formula; system; theory; remark; Voronoi atomic volume of segregated S [Å^3]
S-for-Co substitution at the CSL interface of CoAl(110) and 3C-SiC(111) (Si-terminated); minimum-energy site, areal solute density 1/0.90 nm⁻², commensurate 8:11 surface cells, θ = 12.4°, ε(SiC) = 3.1%, -3.3%; r2SCAN; "an idealized interface, with no sites tried inside the SiC; the host has moments that may be an artifact; the interface was relaxed in a higher electronic state"; 14.3